First-principles data

α-cristobalite SiO2(101) with 4.9 single silanols per nm², reaction O-Cu(hfac)* + N2H4 → O-Cu(NHNH2)* + Hhfac (co-reactant's ligand exchange; following O-H* + Cu(hfac)2 → O-Cu(hfac)* + Hhfac; the grafted Cu is bonded to one O of the surface), 1.63 nm² cell
functional: r²SCAN+rVV10
transition-state interatomic distance of the Cu–N bond made in the reaction: 1.89 Å
distance between H and O at the transition state, the shorter of two bonds the reaction forms: 1.06 Å
TS bond distance H-O, longer of the two bonds formed in the reaction: 1.07 Å
R(N-H) in the transition-state geometry, bond broken: 1.50 Å
R(O-H) in the transition-state geometry, bond broken: 1.42 Å
TS bond length of the shorter of the two Cu–O bonds that are cleaved: 1.92 Å

Mo(110) with no preadsorbed species, band of the scissor of CH2 bonded to two Mo and N (one mode per cell) at the reacting site after the step NMe2* → MeN=CH2* + H* (earlier: NMe2 is adsorbed alone), computational cell 1.1 nm² in area
functional: rev-vdW-DF2
remark: such values missed their lab check in r2SCAN+rVV10; the product may have lower forms
vibrational frequency in the harmonic approximation: 1397 cm⁻¹

hydrogen interstitial defect in a-In-Si-O, In/Si = 14/1, 152-atom model no. 5
functional: HSE06 + transition-state theory with r²SCAN prefactors
remark: a learned potential made the glass; the activation energy is too high, to judge by measurements on In-Ga-Zn oxides
log10 of the defect diffusivity in cm²/s, charge +1, 100 °C: -19.4
log10 of the defect diffusivity in cm²/s, charge +1, 200 °C: -15.6
log10 of the defect diffusivity in cm²/s, charge +1, 300 °C: -13.2
log10 of the defect diffusivity in cm²/s, charge +1, 400 °C: -11.5

amorphous ternary oxide containing indium and gallium in a mole ratio of 1 to 1, O atom (bonded to 3 In and 1 Ga; 2.77 Å from the defect) at an O vacancy with one H 3.0 Å away (charge +1; as H on metal; the missing O was bonded to 2 In and 2 Ga; the metals nearest to the vacant site are In at 2.2 Å, Ga at 2.4 Å, Ga at 2.4 Å, In at 2.8 Å and Ga at 3.4 Å)
functional: LAK on r²SCAN geometries
remark: such values missed their lab check; a learned potential made the glass
¹⁷O quadrupole coupling C_Q (eQV_zz/h): 2.23 MHz